HSEsol run on KLi2Bi (Pmmn) finished: computed Eg = 0.80 eV
DD-RSH-CAM+SOC run on BaPbCl4 (P4/mmm) finished: computed Eg = 5.03 eV
evGW0@r2SCAN run on AgAsO3 (C2/m) finished: computed Eg = 2.20 eV
HSE run on Y2ZnGeO6 (R3) finished: computed Eg = 5.27 eV
HSE run on VMo (Fd-3m) finished: computed Eg = 0.00 eV
HSE06+D3(BJ) run on Zr3Se2SH3Cl3 (Cm) finished: computed Eg = 2.73 eV
r2SCANh run on ordered Ge0.5Si0.5C (P-6m2) finished: computed Eg = 2.33 eV
r²SCAN run on Sr2ZnPbTe4 (P2/m) finished: computed Eg = 0.81 eV